Simulation summary

compound; space group; case; method; result
ZnC4N6 (Zn(dca)2); Pnma; 1s core orbital of nitrogen, reference: TiN, in space group 225; DFT (r2SCAN); "core-level binding energy referenced to the VBM 397.39 eV; core-level binding energy shift 0.22 eV; initial-state core-level shift -2.24 eV; screening contribution to the core-level shift 2.46 eV"
Cs2KFeF6; Fm-3m; -; r²SCAN+U; "per-axis rms displacement of Cs atoms from equilibrium at 298 K 0.133 Å; per-axis rms displacement of K atoms from equilibrium at 298 K 0.109 Å; per-axis rms displacement of Fe atoms from equilibrium at 298 K 0.093 Å; per-axis rms displacement of F atoms from equilibrium at 298 K 0.150 Å"